DFT results

- 4H-SiC (P63mc), O on C's site next to Ti on Si's site, 4H polytype, charge +1, spin 1/2, on the hexagonal site of C and the quasi-cubic site of Si, about Cs symmetry, nucleus: C with 3 Si at 1.85 to 1.86 Å and 1 Ti at 2.14 Å, 2.14 Å from the atom with the most spin: r²SCAN on HSE06 geometries (remark: in a test radical the isotropic part was over 25% off the all-electron value) isotropic ¹³C hyperfine coupling constant -14.4 MHz, anisotropic ¹³C HFC A_aniso (A∥ = A_iso + 2A_aniso) -0.78 MHz